Relaxed structures from a DFT study of these cases:
- an O vacancy with added 2 Cl near the interface of SiO2 on Si(001) (model 2)
- an O vacancy near the interface of SiO2 on Si(001) (model 2)

They can include metastable forms and reference structures, such as a clean host or a free molecule. Learned potentials proposed many of the starting structures, and made any amorphous part.

A periodic cell (Cl2H6O83Si167, charge -2), relaxed in r2SCAN:
258
Lattice="12.1738 0 0 0 12.1738 0 0.0833 -0.0539 29.9199" pbc="T T T"
H 12.103 8.167 0.046
Si 9.07 6.941 0.217
Si 7.032 10.746 0.546
Si 4.117 5.237 0.678
O 7.86 7.939 0.651
Si 0.947 0.404 0.82
O 8.584 5.56 0.905
H 3.528 1.242 1.075
Si 10.076 3.012 1.079
O 3.855 6.787 1.056
Si 11.163 7.744 1.101
O 2.054 11.413 1.133
Si 4.916 1.756 1.217
Si 0.037 4.093 1.228
Si 10.922 11.638 1.246
Si 7.322 8.837 1.945
O 2.993 9.093 1.867
Si 6.147 0.047 2.22
Si 8.741 4.584 2.225
Si 1.149 2.325 2.3
Si 4.743 3.75 2.378
Si 3.546 7.647 2.417
Si 9.926 1.15 2.463
Si 12.065 6.063 2.47
Si 10.995 9.653 2.46
Si 2.519 10.554 2.452
Si 6.751 4.267 3.531
Si 5.595 7.995 3.501
Si 7.939 0.657 3.629
Si 9.033 9.182 3.618
Si 4.353 11.491 3.618
Si 2.969 2.988 3.688
Si 1.808 6.669 3.71
Si 10.271 5.456 3.811
Si 0.641 10.212 3.824
Si 11.647 1.808 3.867
Si 6.13 6.119 4.89
Si 3.686 1.153 4.983
Si 7.313 2.472 4.982
Si 9.655 7.344 5.042
Si 4.942 9.702 5.013
Si 8.497 10.988 5.013
Si 2.401 4.827 5.052
Si 0.052 12.099 5.123
Si 10.967 3.654 5.152
Si 1.222 8.423 5.173
Si 4.296 5.47 6.313
Si 1.892 0.557 6.416
Si 5.496 1.82 6.356
Si 9.112 3.024 6.424
Si 7.866 6.695 6.397
Si 11.508 7.872 6.447
Si 3.106 9.085 6.406
Si 6.708 10.352 6.403
Si 10.343 11.528 6.403
Si 0.618 4.259 6.483
Si 6.1 0.002 7.744
Si 4.883 3.645 7.725
Si 3.68 7.254 7.748
Si 9.746 1.187 7.757
Si 1.252 2.388 7.77
Si 8.506 4.865 7.764
Si 12.152 6.074 7.824
Si 7.288 8.524 7.767
Si 10.945 9.72 7.783
Si 2.471 10.909 7.769
Si 7.934 0.571 9.108
Si 11.588 1.77 9.117
Si 3.067 3.02 9.123
Si 6.692 4.236 9.13
Si 1.841 6.7 9.132
Si 5.47 7.901 9.128
Si 9.119 9.118 9.134
Si 0.62 10.323 9.121
Si 4.279 11.566 9.111
Si 10.326 5.444 9.156
Si 3.658 1.183 10.509
Si 7.309 2.373 10.464
Si 10.953 3.585 10.473
Si 2.445 4.856 10.467
Si 6.096 6.081 10.485
Si 9.732 7.302 10.49
Si 1.218 8.52 10.512
Si 4.851 9.745 10.467
Si 8.544 10.951 10.506
Si 12.2 12.13 10.512
Si 9.132 2.944 11.827
Si 0.608 4.231 11.806
Si 4.269 5.463 11.833
Si 6.671 10.373 11.8
Si 1.844 0.543 11.904
Si 5.5 1.766 11.851
Si 7.921 6.71 11.853
Si 11.543 7.919 11.863
Si 3.035 9.171 11.864
Si 10.384 11.528 11.89
Si 8.529 4.807 13.107
Si 12.106 6.044 13.146
Si 3.646 7.318 13.148
Si 1.255 2.428 13.171
Si 4.933 3.625 13.165
Si 7.286 8.599 13.158
Si 9.76 1.163 13.27
Si 10.972 9.714 13.305
Si 6.042 12.109 13.258
Si 2.416 10.906 13.37
Si 1.774 6.687 14.416
Si 3.132 2.976 14.495
Si 6.753 4.26 14.521
Si 10.281 5.416 14.519
Si 5.477 7.949 14.489
Si 7.882 0.514 14.596
Si 11.635 1.867 14.574
Si 9.059 9.22 14.592
Si 4.274 11.484 14.747
Si 0.574 10.262 14.799
Si 2.638 4.929 15.655
Si 9.265 7.18 15.701
Si 7.457 2.448 15.826
Si 6.299 6.191 15.787
Si 12.179 0.092 16.029
Si 3.725 1.249 16
Si 11.036 3.697 15.989
Si 1.089 8.225 16.063
Si 4.827 9.553 16.105
Si 8.474 10.965 16.145
O 7.792 6.722 16.379
Si 0.908 4.326 17.074
Si 4.246 5.987 17.055
Si 11.094 7.51 17.093
Si 10.13 0.203 17.248
Si 5.653 2.01 17.199
Si 9.371 2.541 17.241
Si 3.205 8.174 17.299
Si 1.878 0.687 17.371
Si 6.707 9.979 17.536
O 5.465 3.371 18.083
H 2.276 11.651 18.14
O 10.99 8.7 18.208
O 6.153 0.904 18.279
Cl 10.438 5.846 18.298
Si 1.631 2.721 18.556
Cl 1.249 5.834 18.617
O 8.999 3.17 18.735
Si 4.317 4.324 18.72
O 3.072 8.56 18.902
Si 6.093 11.661 19.035
O 3.076 3.314 19.065
Si 7.156 8.434 19.352
O 6.23 7.081 19.458
O 8.724 7.985 19.535
Si 10.478 11.742 19.46
Si 10.111 8.812 19.56
O 9.681 10.347 19.642
O 4.591 11.489 19.646
O 0.574 2.789 19.802
O 12.062 11.685 19.88
O 4.848 4.918 20.137
Si 8.897 3.212 20.347
O 7.158 11.758 20.267
Si 3 8.366 20.504
O 9.726 0.419 20.619
Si 5.378 6.356 20.649
H 6.776 9.219 20.555
O 2.338 0.061 20.81
O 7.863 2.07 20.85
O 11.068 8.54 20.807
O 10.384 3.043 20.97
O 8.252 4.555 21.005
O 4.105 7.292 21.021
O 1.514 7.947 20.973
Si 3.69 11.332 20.97
Si 8.176 0.509 21.106
Si 11.95 2.745 21.201
O 3.31 9.786 21.198
Si 0.762 12.109 21.19
Si 0.064 7.87 21.673
O 0.141 1.289 21.82
O 11.794 6.329 21.782
O 6.321 6.044 21.94
O 4.573 11.784 22.239
O 0.259 3.829 22.289
Si 7.344 4.84 22.329
O 0.691 10.954 22.294
H 8.063 0.156 22.524
O 6.547 3.503 22.807
Si 12.077 5.255 22.937
O 12.235 8.612 23.129
Si 12.228 10.181 23.541
O 8.268 5.263 23.602
O 1.185 5.795 23.739
Si 4.606 0.04 23.787
O 4.96 1.609 23.799
O 10.726 10.754 23.771
O 10.851 5.258 23.977
Si 6.117 2.675 24.128
O 3.147 11.914 24.424
Si 9.457 4.794 24.605
O 5.724 11.415 24.624
O 9.558 3.177 24.715
O 7.348 1.857 24.812
O 8.22 10.643 24.763
O 6.333 8.89 24.943
O 0.983 10.44 24.851
O 3.261 5.209 25.042
O 5.62 6.36 24.97
Si 9.743 11.096 25.014
O 9.681 0.539 25.216
O 5.516 3.745 25.167
Si 1.676 5.401 25.21
Si 6.739 10.402 25.346
Si 8.848 1.917 25.433
Si 4.765 5.109 25.541
Si 2.393 10.957 25.481
O 0.999 3.97 25.61
Si 6.075 7.614 25.884
O 3.335 9.699 25.868
O 9.25 5.46 26.072
O 1.302 6.62 26.212
O 10.332 10.17 26.199
O 2.93 2.451 26.598
O 7.423 7.255 26.698
O 0.47 1.554 26.813
Si 1.391 2.911 26.784
O 4.896 7.93 26.943
O 2.143 11.732 26.871
O 8.786 2.229 27.011
O 6.688 10.543 26.972
H 3.64 2.677 27.21
O 4.746 5.198 27.154
Si 8.312 6.03 27.27
Si 3.756 9.012 27.286
O 12.04 8.509 27.491
Si 1.114 7.437 27.604
Si 11.133 9.873 27.565
Si 0.911 0.226 27.672
O 7.322 4.83 27.747
O 12.001 11.216 27.837
O 2.451 8.308 27.926
O 5.448 2.936 28.085
O 1.128 3.708 28.145
O 5.541 0.316 28.241
Si 5.794 4.526 28.175
O 4.429 10.089 28.301
Si 5.858 10.886 28.36
O 9.273 0.145 28.481
Si 8.894 1.72 28.531
O 9.175 6.596 28.518
O 0.949 6.287 28.744
O 9.999 9.785 28.737
Si 5.882 1.688 29.047
O 1.29 0.734 29.16
O 7.477 1.851 29.29
Si 1.328 4.788 29.315
O 9.916 2.638 29.376
O 5.522 5.132 29.635
Si 9.394 11.09 29.583
O 2.912 4.711 29.719

A periodic cell (Cl2H6O83Si167, charge -1, net moment 1 μB), relaxed in r2SCAN:
258
Lattice="12.1738 0 0 0 12.1738 0 0.0833 -0.0539 29.9199" pbc="T T T"
H 12.117 8.175 0.054
Si 9.075 6.947 0.212
Si 7.033 10.747 0.543
Si 4.122 5.243 0.676
O 7.861 7.937 0.656
Si 0.946 0.406 0.819
O 8.599 5.567 0.914
H 3.533 1.239 1.091
Si 10.075 3.012 1.083
O 3.865 6.793 1.058
Si 11.168 7.75 1.098
O 2.053 11.416 1.139
Si 4.92 1.76 1.218
Si 0.038 4.096 1.225
Si 10.919 11.641 1.252
Si 7.322 8.839 1.943
O 2.994 9.096 1.877
Si 6.15 0.051 2.216
Si 8.742 4.588 2.226
Si 1.145 2.329 2.3
Si 4.745 3.754 2.377
Si 3.548 7.648 2.417
Si 9.926 1.151 2.47
Si 12.064 6.065 2.469
Si 10.997 9.655 2.463
Si 2.519 10.558 2.455
Si 6.75 4.27 3.534
Si 5.596 7.996 3.506
Si 7.937 0.659 3.632
Si 9.034 9.185 3.62
Si 4.356 11.493 3.617
Si 2.967 2.995 3.685
Si 1.806 6.671 3.708
Si 10.274 5.458 3.816
Si 0.642 10.216 3.826
Si 11.649 1.81 3.87
Si 6.133 6.122 4.896
Si 3.684 1.157 4.98
Si 7.313 2.474 4.986
Si 9.649 7.346 5.044
Si 4.944 9.707 5.016
Si 8.495 10.99 5.015
Si 2.4 4.831 5.053
Si 0.051 12.102 5.123
Si 10.971 3.655 5.154
Si 1.224 8.424 5.172
Si 4.297 5.47 6.314
Si 1.893 0.559 6.414
Si 5.495 1.823 6.354
Si 9.114 3.029 6.425
Si 7.865 6.7 6.405
Si 11.507 7.877 6.441
Si 3.107 9.086 6.405
Si 6.708 10.355 6.407
Si 10.341 11.533 6.401
Si 0.62 4.263 6.484
Si 6.099 0.005 7.745
Si 4.885 3.647 7.727
Si 3.682 7.258 7.749
Si 9.746 1.189 7.757
Si 1.254 2.392 7.769
Si 8.506 4.867 7.767
Si 12.15 6.079 7.822
Si 7.287 8.528 7.774
Si 10.942 9.723 7.781
Si 2.474 10.913 7.767
Si 7.934 0.576 9.108
Si 11.59 1.773 9.116
Si 3.068 3.022 9.124
Si 6.694 4.238 9.132
Si 1.839 6.703 9.129
Si 5.469 7.904 9.134
Si 9.119 9.123 9.135
Si 0.62 10.326 9.116
Si 4.277 11.568 9.112
Si 10.326 5.448 9.158
Si 3.658 1.185 10.508
Si 7.311 2.376 10.467
Si 10.954 3.587 10.472
Si 2.445 4.86 10.465
Si 6.099 6.084 10.487
Si 9.731 7.306 10.489
Si 1.218 8.524 10.507
Si 4.848 9.749 10.47
Si 8.543 10.956 10.505
Si 12.202 12.131 10.51
Si 9.135 2.948 11.83
Si 0.609 4.231 11.804
Si 4.269 5.466 11.832
Si 6.671 10.375 11.799
Si 1.845 0.543 11.903
Si 5.501 1.768 11.85
Si 7.922 6.714 11.855
Si 11.543 7.921 11.859
Si 3.031 9.174 11.866
Si 10.386 11.531 11.892
Si 8.532 4.812 13.11
Si 12.111 6.046 13.14
Si 3.648 7.321 13.148
Si 1.257 2.428 13.17
Si 4.933 3.626 13.161
Si 7.286 8.603 13.158
Si 9.763 1.164 13.27
Si 10.973 9.715 13.305
Si 6.043 12.11 13.255
Si 2.415 10.907 13.375
Si 1.778 6.684 14.411
Si 3.135 2.973 14.491
Si 6.754 4.26 14.515
Si 10.288 5.423 14.516
Si 5.478 7.952 14.489
Si 7.884 0.512 14.592
Si 11.64 1.866 14.572
Si 9.055 9.227 14.591
Si 4.277 11.482 14.746
Si 0.573 10.263 14.802
Si 2.643 4.927 15.651
Si 9.269 7.191 15.702
Si 7.457 2.446 15.821
Si 6.302 6.191 15.784
Si 12.176 0.093 16.034
Si 3.725 1.246 15.997
Si 11.042 3.704 15.985
Si 1.09 8.218 16.056
Si 4.829 9.552 16.108
Si 8.472 10.97 16.15
O 7.798 6.719 16.367
Si 0.918 4.312 17.072
Si 4.246 5.985 17.053
Si 11.099 7.498 17.102
Si 5.656 2.004 17.198
Si 9.368 2.55 17.237
Si 10.126 0.211 17.258
Si 3.203 8.173 17.299
Si 1.881 0.676 17.372
Si 6.709 9.975 17.541
O 5.469 3.372 18.069
H 2.276 11.63 18.125
O 11.031 8.665 18.237
O 6.152 0.896 18.272
Cl 10.43 5.82 18.27
Si 1.638 2.708 18.559
Cl 1.239 5.825 18.6
O 8.992 3.182 18.723
Si 4.322 4.319 18.718
O 3.068 8.554 18.898
Si 6.087 11.657 19.039
O 3.083 3.307 19.057
Si 7.167 8.424 19.356
O 6.227 7.082 19.459
O 8.735 7.967 19.517
Si 10.466 11.738 19.474
Si 10.117 8.804 19.565
O 9.672 10.336 19.595
O 4.583 11.486 19.64
O 0.578 2.785 19.797
O 12.051 11.677 19.884
O 4.853 4.913 20.131
Si 8.893 3.211 20.339
O 7.148 11.75 20.271
Si 2.993 8.361 20.503
Si 5.375 6.352 20.649
H 6.804 9.215 20.559
O 9.714 0.381 20.654
O 2.331 0.052 20.799
O 7.859 2.063 20.822
O 11.049 8.559 20.837
O 10.382 3.022 20.947
O 8.255 4.551 21.006
O 4.093 7.28 21.014
O 1.499 7.956 20.958
Si 3.685 11.328 20.968
Si 8.159 0.506 21.116
Si 11.949 2.74 21.195
O 3.314 9.779 21.194
Si 0.758 12.102 21.192
Si 12.232 7.878 21.681
O 0.141 1.287 21.816
O 11.792 6.334 21.778
O 6.318 6.039 21.938
O 4.565 11.784 22.235
O 0.247 3.831 22.277
Si 7.345 4.837 22.331
O 0.692 10.953 22.3
H 8.023 0.179 22.537
O 6.554 3.496 22.804
Si 12.072 5.257 22.932
O 0.071 8.611 23.14
O 8.266 5.266 23.602
Si 12.23 10.181 23.55
O 1.184 5.789 23.733
Si 4.604 0.039 23.785
O 4.96 1.609 23.794
O 10.727 10.752 23.777
O 10.848 5.259 23.973
Si 6.117 2.672 24.127
O 3.146 11.914 24.425
Si 9.456 4.796 24.604
O 5.724 11.415 24.62
O 9.554 3.179 24.716
O 7.344 1.856 24.819
O 8.22 10.643 24.767
O 6.331 8.891 24.944
O 0.983 10.443 24.861
O 3.258 5.212 25.043
O 5.622 6.36 24.971
Si 9.742 11.098 25.018
O 9.68 0.541 25.22
O 5.512 3.745 25.163
Si 1.673 5.401 25.206
Si 6.738 10.403 25.344
Si 8.847 1.919 25.435
Si 4.763 5.11 25.538
Si 2.395 10.959 25.485
O 0.995 3.972 25.613
Si 6.075 7.614 25.884
O 3.338 9.701 25.873
O 9.252 5.464 26.072
O 1.296 6.62 26.208
O 10.329 10.177 26.208
O 2.928 2.443 26.588
O 7.423 7.258 26.7
O 0.468 1.553 26.817
Si 1.393 2.908 26.78
O 4.896 7.927 26.946
O 2.146 11.733 26.877
O 8.785 2.232 27.015
O 6.684 10.547 26.973
H 3.644 2.673 27.191
O 4.744 5.195 27.153
Si 8.312 6.033 27.266
Si 3.755 9.008 27.287
O 12.038 8.508 27.496
Si 1.112 7.436 27.599
Si 11.135 9.874 27.568
Si 0.912 0.226 27.673
O 7.325 4.831 27.748
O 12.004 11.215 27.849
O 2.449 8.303 27.927
O 5.452 2.936 28.085
O 1.143 3.701 28.148
Si 5.796 4.526 28.17
O 5.532 0.312 28.252
O 4.427 10.08 28.31
Si 5.852 10.883 28.357
O 9.281 0.148 28.487
Si 8.893 1.722 28.532
O 9.176 6.598 28.518
O 0.947 6.285 28.743
O 10.003 9.785 28.746
Si 5.882 1.688 29.046
O 1.289 0.737 29.164
O 7.476 1.842 29.295
Si 1.331 4.789 29.31
O 9.908 2.642 29.386
O 5.524 5.131 29.634
Si 9.397 11.091 29.582
O 2.91 4.715 29.735

A periodic cell (Cl2H6O83Si167, charge +1, net moment 1 μB), relaxed in r2SCAN:
258
Lattice="12.1738 0 0 0 12.1738 0 0.0833 -0.0539 29.9199" pbc="T T T"
H 12.125 8.186 0.058
Si 9.061 6.944 0.19
Si 7.026 10.747 0.543
O 7.849 7.933 0.648
Si 4.112 5.241 0.672
Si 0.929 0.409 0.825
O 8.597 5.575 0.92
H 3.52 1.224 1.123
Si 10.057 3.004 1.077
O 3.869 6.795 1.054
Si 11.157 7.75 1.079
O 2.039 11.419 1.137
Si 4.905 1.754 1.216
Si 0.023 4.085 1.212
Si 10.904 11.642 1.255
Si 7.314 8.835 1.929
O 2.984 9.094 1.88
Si 6.142 0.05 2.211
Si 8.729 4.585 2.218
Si 1.129 2.329 2.303
Si 4.733 3.75 2.373
Si 3.538 7.644 2.407
Si 2.508 10.558 2.446
Si 9.914 1.148 2.475
Si 12.049 6.06 2.45
Si 10.986 9.648 2.455
Si 6.737 4.264 3.528
Si 5.586 7.992 3.498
Si 7.924 0.656 3.63
Si 9.027 9.179 3.612
Si 4.348 11.489 3.609
Si 2.953 2.996 3.68
Si 1.79 6.666 3.692
Si 10.269 5.45 3.809
Si 0.63 10.212 3.817
Si 11.639 1.805 3.871
Si 6.128 6.119 4.888
Si 3.672 1.152 4.971
Si 7.304 2.47 4.984
Si 2.387 4.831 5.043
Si 9.635 7.341 5.034
Si 4.934 9.704 5.007
Si 8.485 10.985 5.008
Si 0.042 12.095 5.118
Si 10.965 3.649 5.15
Si 1.216 8.418 5.157
Si 5.483 1.819 6.343
Si 4.289 5.47 6.297
Si 1.887 0.55 6.409
Si 9.107 3.024 6.418
Si 7.855 6.695 6.397
Si 11.496 7.876 6.422
Si 3.098 9.08 6.392
Si 6.698 10.349 6.396
Si 10.33 11.529 6.391
Si 0.613 4.261 6.475
Si 6.089 0 7.731
Si 4.879 3.65 7.705
Si 3.677 7.259 7.735
Si 9.736 1.182 7.75
Si 1.245 2.387 7.759
Si 8.498 4.863 7.756
Si 12.138 6.077 7.807
Si 7.278 8.522 7.761
Si 10.93 9.718 7.768
Si 2.475 10.904 7.763
Si 7.921 0.566 9.098
Si 11.581 1.769 9.108
Si 3.064 3.029 9.099
Si 6.688 4.234 9.114
Si 10.317 5.446 9.147
Si 1.828 6.703 9.108
Si 5.463 7.9 9.121
Si 9.107 9.113 9.119
Si 0.61 10.322 9.102
Si 4.282 11.556 9.11
Si 7.294 2.37 10.448
Si 2.437 4.862 10.444
Si 3.66 1.195 10.473
Si 10.945 3.587 10.462
Si 6.097 6.081 10.466
Si 9.721 7.303 10.476
Si 1.212 8.523 10.489
Si 4.868 9.739 10.476
Si 8.53 10.939 10.491
Si 12.191 12.126 10.499
Si 5.491 1.756 11.836
Si 9.119 2.933 11.806
Si 0.603 4.243 11.787
Si 4.269 5.46 11.802
Si 7.912 6.707 11.839
Si 11.534 7.922 11.842
Si 3.029 9.18 11.838
Si 6.695 10.346 11.831
Si 1.849 0.575 11.86
Si 10.369 11.506 11.875
Si 4.905 3.613 13.135
Si 8.486 4.793 13.075
Si 12.106 6.057 13.129
Si 3.66 7.325 13.104
Si 9.722 1.133 13.235
Si 1.238 2.442 13.151
Si 7.339 8.571 13.205
Si 10.987 9.709 13.306
Si 2.449 10.953 13.311
Si 6.046 12.105 13.251
Si 1.776 6.745 14.376
Si 11.595 1.831 14.504
Si 3.107 2.99 14.484
Si 6.72 4.223 14.496
Si 10.261 5.375 14.457
Si 5.473 7.952 14.472
Si 7.875 0.487 14.602
Si 9.132 9.181 14.681
Si 0.618 10.37 14.719
Si 4.278 11.49 14.734
Si 2.59 4.97 15.618
Si 6.236 6.155 15.741
Si 9.256 7.067 15.723
Si 7.39 2.418 15.839
Si 10.867 3.602 15.9
Si 1.354 8.457 15.904
Si 12.186 0.132 16.005
Si 3.693 1.249 15.985
Si 4.899 9.576 16.098
Si 8.505 10.955 16.172
O 7.745 6.657 16.307
Si 0.748 4.201 16.817
Si 4.187 6.017 17.044
Si 10.153 0.211 17.226
Si 5.585 1.989 17.218
Si 9.264 2.442 17.289
Si 3.283 8.253 17.287
Si 1.852 0.755 17.376
Si 6.747 9.984 17.55
Si 10.532 6.865 17.682
O 5.293 3.344 18.074
Cl 0.376 6.024 18.083
H 2.226 11.739 18.183
O 6.13 0.921 18.309
Si 1.497 2.817 18.52
O 10.845 8.159 18.557
Si 4.229 4.378 18.717
O 8.854 2.828 18.844
Cl 9.448 5.561 18.77
O 3.04 8.57 18.882
O 2.864 3.545 19.048
Si 6.098 11.656 19.035
O 9.845 10.336 19.309
Si 10.565 11.772 19.434
O 6.187 7.1 19.482
Si 7.016 8.515 19.486
O 0.378 2.896 19.693
O 4.611 11.473 19.663
Si 10.036 8.84 19.792
O 12.136 11.738 19.877
O 8.561 8.213 19.959
O 4.803 4.93 20.12
O 7.225 11.659 20.205
Si 8.791 3.024 20.465
Si 2.947 8.389 20.494
H 6.377 9.299 20.568
O 9.761 0.259 20.675
Si 5.32 6.361 20.664
O 2.386 0.091 20.836
O 1.425 8.016 20.898
O 10.301 2.973 21.033
O 8.094 4.389 21.003
O 4.021 7.279 21.002
Si 3.715 11.332 21
O 7.863 1.87 21.11
O 10.999 8.8 21.061
Si 0.809 -0.009 21.215
Si 8.214 0.298 21.189
Si 11.892 2.8 21.175
O 3.285 9.793 21.193
O 0.215 1.385 21.774
O 11.727 6.465 21.796
Si 12.224 7.995 21.755
O 6.272 6.036 21.934
O 0.21 3.953 22.171
Si 7.243 4.79 22.341
O 0.686 11.049 22.347
O 4.614 11.743 22.265
H 8.097 11.944 22.545
O 6.393 3.502 22.822
Si 12.016 5.334 22.91
O 0.192 8.684 23.216
O 8.207 5.207 23.577
Si 0.068 10.259 23.602
O 1.127 5.826 23.732
Si 4.604 0.013 23.819
O 4.907 1.587 23.833
O 10.71 10.758 23.789
O 10.781 5.274 23.927
Si 6.047 2.664 24.16
O 3.141 11.88 24.43
Si 9.41 4.779 24.585
O 9.546 3.168 24.714
O 5.728 11.415 24.666
O 7.317 1.872 24.797
O 8.212 10.598 24.794
O 6.289 8.877 24.95
O 0.944 10.54 24.934
O 3.211 5.209 25.029
O 5.58 6.337 24.983
Si 9.723 11.092 25.034
O 9.634 0.534 25.217
O 5.462 3.726 25.215
Si 1.627 5.409 25.199
Si 8.814 1.918 25.429
Si 6.727 10.374 25.371
Si 2.388 10.985 25.536
O 0.933 3.983 25.595
Si 4.706 5.098 25.555
Si 6.035 7.598 25.888
O 3.293 9.701 25.916
O 9.206 5.457 26.046
O 1.269 6.621 26.215
O 10.331 10.191 26.226
O 2.9 2.483 26.497
Si 1.363 2.915 26.747
O 7.389 7.253 26.7
O 0.443 1.557 26.82
O 2.174 11.783 26.921
O 8.746 2.23 27.011
O 4.862 7.912 26.954
O 6.674 10.511 27.001
H 3.601 2.604 27.145
O 4.685 5.188 27.171
Si 8.275 6.021 27.25
Si 3.728 8.991 27.316
O 12.024 8.505 27.509
Si 1.091 7.428 27.61
Si 11.138 9.879 27.58
Si 0.903 0.244 27.687
O 7.285 4.821 27.731
O 12.02 11.21 27.869
O 2.429 8.282 27.962
O 5.422 2.919 28.083
O 1.161 3.697 28.131
Si 5.759 4.512 28.161
O 5.51 0.291 28.26
O 4.412 10.056 28.342
Si 5.831 10.863 28.37
O 9.275 0.151 28.485
Si 8.866 1.72 28.525
O 9.148 6.577 28.504
O 0.914 6.272 28.75
O 10.003 9.788 28.759
Si 5.859 1.674 29.038
O 1.263 0.768 29.181
O 7.453 1.823 29.298
Si 1.318 4.778 29.298
O 9.875 2.644 29.386
O 5.51 5.109 29.634
Si 9.387 11.096 29.577
O 2.887 4.712 29.759
